First-principles data

Formula  Space group  Case  Theory  Linear expansion coefficient α at 300 K from uMLIP molecular dynamics [×10⁻⁶ K⁻¹]
Y4GeTe3  Cmmm  temperature: 1600  PET-MAD, by classical dynamics at 300 K  13.3
Sc5O2  C2/m  temperature: 1600  PET-MAD, by classical dynamics at 300 K  15.1
OsZrSi  Pnma  temperature: 1600  PET-MAD, by classical dynamics at 300 K  7.4
TaScN2  P63/mmc  temperature: 1600  PET-MAD, by classical dynamics at 300 K  8.2